Simulation summary

According to PET-OMat-S (machine-learned potential), the (010) surface of Fe2Co [Fmmm] (7.9 Å film) has a surface formation energy of 2.39 J/m².
At the DFT-PBE level, the (010) surface of β-Ga2Se3 [Cc] (17.5 Å film) (remark: doubtful: it includes the strain energy of another functional's geometry) shows a surface formation energy of 0.31 J/m².
At the DFT-PBEsol level, the (001) face of nickel silicide (NiSi) [Pmmn] (4.7 Å thick layer) shows a surface formation energy of 1.94 J/m².
According to DFT-r2SCAN, the (100) face of CoNiGeSi [P2_1] (4.6 Å thick layer) (remark: doubtful: it includes the strain energy of another functional's geometry) has a surface formation energy of 1.22 J/m².